First-principles data

compound, space group, functional, remark, ΔH_mix relative to In4BP5 (Cm) and Al4BP5 (Cm) [meV atom⁻¹]
Al2In2BP5, Cm, SevenNet-0 (machine-learned potential), doubtful: the cell and its end members may not have kept one structure, -4.401